Calculated properties

Crystal  Space group  System  Method  Result
orthorhombic ruthenium diboride  -  -1% biaxial strain in the (100) plane  DFT-PBEsol  lowest optical phonon at the zone centre (negative if imaginary) 137.2 cm⁻¹
tetragonal Zn2RuSc  I4/mmm  -  DFT-HSE06  calculated band gap 0.00 eV
monoclinic ScBrI2  Cm  -  DFT (LDA)  calculated smallest direct gap 2.180 eV
monoclinic CdIrSr2  Cm  +2.25% biaxial strain in the (001) plane  vdW-DF3-opt2  volume 34.4 Å³ per atom